1. amorphous ZrF4, reaction ZrBr3* + F* → Zr vacancy + ZrFBr3(g) at a top Zr atom (originally bonded to 6 F), 1.39 nm² cell: rev-vdW-DF2//r²SCAN+rVV10 (remark: not checked against measurements; a state may be metastable; one site of one small amorphous model) energy required for desorption of the etch product 1.33 eV